Computed values

tetragonal NaAgGa2Te4 in I-4, No. 82, -2.25% (001) biaxial strain, out-of-plane dimension fixed / PET-OMat-S (machine-learned potential) (remark: without LO-TO splitting) / highest optical phonon frequency at Γ 206 cm-1
rhombohedral Ga3B4Sb7 in R3m, No. 160 / PET-OMat-S (machine-learned potential) (remark: without LO-TO splitting) / highest optical phonon frequency at Γ 551 cm-1
rhombohedral TiGaO3 in R-3, No. 148 / MACE-MPA-0 (machine-learned potential) (remark: without LO-TO splitting) / highest optical phonon frequency at Γ 591 cm-1
monoclinic Cd3ZnSe3Te in Cm, No. 8, at 1.5 GPa / PET-OMAD-S (machine-learned potential) (remark: without LO-TO splitting) / highest optical phonon frequency at Γ 206 cm-1
Co2B in I4/mcm, -0.8% biaxial strain in the (001) plane / r2SCAN meta-GGA (remark: without LO-TO splitting) / highest optical phonon frequency at Γ 540 cm-1
tetragonal YSi2TaSe8 in I-4m2, No. 119 / MACE-MPA-0 (machine-learned potential) (remark: without LO-TO splitting) / highest optical phonon frequency at Γ 401 cm-1
rhombohedral ordered HgSe0.6Te0.4 in R3m, No. 160, constrained to the Cd5Se3Te2 lattice / MACE-MPA-0 (machine-learned potential) (remark: without LO-TO splitting) / highest optical phonon frequency at Γ 156 cm-1
trigonal Zr2SnS5Se in P3m1, No. 156, at 1 GPa / r2SCAN+D3(BJ) (remark: without LO-TO splitting) / highest optical phonon frequency at Γ 359 cm-1